Computed values

When Ag₄Au₄Pd (001) [I4/mmm] (8.0 Å film) is calculated with HSE06 hybrid DFT, the electron work function is 4.53 eV.
When Zn₂RbCsP₂ (112̄0) [P3̄m1] (4.1 Å film) is calculated with r2SCAN meta-GGA, the theoretical minimum direct energy gap is 1.699 eV.
We ran HSE06 hybrid DFT on a neutral Mg-on-Ni antisite defect (Mg_Ni) in NiMg₅ [P6̄2m] (36-atom cell, Ni-rich) (remark: doubtful: it includes the strain energy of another functional's geometry) and found that its E_f is 0.19 eV.
When a neutral Ta vacancy (next to 4 Rh and 4 Ta) in Ta5Rh [Cmmm] (36-atom cell) is calculated with DFT (PBEsol), the density of states within about 0.4 eV of the Fermi energy is 0.857 states/eV per atom.
When AlGaIn₃Sb₅ (100) [Imm2] (4.5 Å film) is calculated with HSE06 hybrid DFT, the valence band maximum below the vacuum level is 5.18 eV.
When a neutral Sr-on-Na antisite defect (Sr_Na) (site 1 of 2) in SnSrNa₂Cl₆ [R3] (30-atom cell, from the pure elements) is calculated with PET-OMat-S (machine-learned potential), the E_f is -0.69 eV.
When Mn₂Mg₂₅Se₂₇ [R3m] (far pair) is calculated with r2SCAN meta-GGA, the total spin magnetic moment of the cell is 10 Bohr magnetons, the largest single-site spin moment (m_max) is 4.467 Bohr magnetons and the defect pairing energy (negative when pairing is favourable) is 0.000 eV.
When a neutral Cl monovacancy (V_Cl) (next to 2 Mg and 1 Mn) in Mn₂MgCl₆ [C2/m] (36-atom cell) is calculated with r²SCAN+rVV10 (remark: not the ground state; doubtful: the run may have ended in a false, metastable or unconverged electronic or spin state), the total spin magnetic moment of the cell is 39 Bohr magnetons.